Calculated properties

Q: What does r2SCAN+U give for Sr5Np5O18 in P-1?
A: The net moment is 0.32 μB/atom.

Task: estimate the HSE06 result for Bi₂Mo₃O₁₂ in P2₁/c.
Answer: theoretical least direct gap 3.71 eV, theoretical band gap with spin-orbit coupling 3.46 eV and theoretical least direct gap with spin-orbit coupling 3.47 eV
As measured, it has a band gap of 2.88 eV.

Q: What does r²SCAN give for Cs2Ni3S4 in Fmmm?
A: The mean electron mass is 1.40 m_e.

Q: What does HSE06 give for SrYAgTe2S in Cmcm?
A: The theoretical least direct gap is 2.04 eV, the theoretical band gap with spin-orbit coupling is 1.39 eV and the theoretical least direct gap with spin-orbit coupling is 1.85 eV.

Q: What does r²SCAN give for Sr₂Rh₅Bi₄ in Fmmm?
A: The mean interband ε2 from 800 to 2500 nm is 32.

Q: What does r²SCAN give for Y₆AsP₃Se₂ in C2/m?
A: The plasma frequency is 4.12 eV, the rms Fermi velocity is 7.64 ×10⁵ m/s, the resistivity times mean free path is 22.8 ×10⁻¹⁶ Ω m², the lowest plasma frequency is 3.86 eV, the highest plasma frequency is 4.31 eV and the resistivity times mean free path along best axis is 20.8 ×10⁻¹⁶ Ω m².

Q: What does r²SCAN give for Co₃RhAs₄ in Pm?
A: The mean Bader charge (Co) is 0.22 e, the mean Bader charge (Rh) is -0.15 e and the mean Bader charge (As) is -0.13 e.

Q: What does r²SCAN give for Sr₂PdAlO₆ in R3̄m?
A: The nearest neighbours (Al–O) is 1.87 Å, the nearest neighbours (Pd–O) is 1.96 Å and the nearest neighbours (Sr–O) is 2.68 Å.

Q: What does r²SCAN give for CuHg(SeO₃)₂ in P2₁/c?
A: The energy of formation is -0.75 eV/atom.

Q: What does r²SCAN give for ThMn12-type TiBe₁₂?
A: The reflectance (450 nm) is 48 %, the reflectance (550 nm) is 50 %, the reflectance (633 nm) is 53 % and the reflectance (650 nm) is 53 %.

Q: What does r2SCAN+rVV10 give for Te₂SO₇ in Pmn2₁?
A: The field gradient Vzz (Te) is -40.8 ×10²¹ V/m², the field gradient's asymmetry (Te) is 0.32, the field gradient Vzz (S) is 4.48 ×10²¹ V/m², the field gradient's asymmetry (S) is 0.01, the quadrupole coupling size (S) is 7.52 MHz and the highest NQR line (S) is 3.76 MHz.

Q: What does r2SCAN+U give for V₃O₄F₂ in P1̄?
A: The electron mass (at 12° from c) is 1.9 m_e, the electron mass (at 16° from [110]) is 3.3 m_e and the electron mass (at 4° from [1−10]) is 10 m_e.

Task: estimate the HSE06 result for Li₂Cu₂Br₅ in P1̄.
Answer: sizes of the largest moments within atomic spheres (Cu) 0.31 μB and sizes of the largest moments within atomic spheres (Br) 0.11 μB

Q: What does r²SCAN give for NbVMo₂ in P4/mmm?
A: The bulk modulus is 230 GPa.

Task: estimate the r²SCAN result for BiSbTeO₆ in P3̄1c.
Answer: energy of formation -1.19 eV/atom

Task: estimate the r²SCAN result for YTiZn₂ in P4/mmm.
Answer: unscreened plasma energy of free electrons 2.89 eV, lowest plasmon 13.82 eV, sunlight absorbed by an opaque piece 47 %, daylight through a 10 nm film 28 % and mean interband ε2 from 800 to 2500 nm 30

Task: estimate the r2SCAN shifted to the HSE06 gap result for FeTh₂Se₅ in C2/c.
Answer: refractive index at 589 nm (along b) 3.22, refractive index at 589 nm (at 38° from c) 3.34 and refractive index at 589 nm (at 46° from a) 3.48

Task: estimate the HSE06 result for Chevrel-type CdMo₆S₈.
Answer: theoretical band gap 0.00 eV
Experiment gives CdMo6S8 (R-3) a band gap of 0 eV (Chevrel, a metal, no gap).

Q: What does r2SCAN+rVV10 give for Ba₂MnS₄ in Pnma?
A: The site moments (Mn) is 2.71 μB.

Task: estimate the r²SCAN result for CoRh3 in Imm2.
Answer: unscreened plasma energy of free electrons 5.78 eV, least unscreened plasma energy over polarisations 5.15 eV, lowest plasmon 9.22 eV, plasmonic quality −ε1/ε2 at 633 nm 0.52, sunlight absorbed by an opaque piece 26 % and daylight through a 10 nm film 10 %

Q: What does r2SCAN shifted to the HSE06 gap give for ScInO₃ in R3̄?
A: The refractive index at long wavelengths is 1.99, the electronic permittivity is 3.98, the refractive index at 589 nm is 2.03, the birefringence at long wavelengths is 0.054, the birefringence at 589 nm is 0.057 and the Abbe number is 36.

Q: What does r²SCAN give for ZrTa3Co2 in Fmm2?
A: The resistivity times mean free path along worst axis is 19.0 ×10⁻¹⁶ Ω m².

Q: What does r2SCAN+U give for VSb(PO₄)₂ in P2₁/m?
A: The volume is 13.0 Å³/atom.

Q: What does r²SCAN give for Nb₂Au₂Al in Cmmm?
A: The plasma frequency is 4.25 eV, the rms Fermi velocity is 3.86 ×10⁵ m/s, the resistivity times mean free path is 12.4 ×10⁻¹⁶ Ω m², the lowest plasma frequency is 3.01 eV, the highest plasma frequency is 5.58 eV and the resistivity times mean free path along best axis is 8.05 ×10⁻¹⁶ Ω m².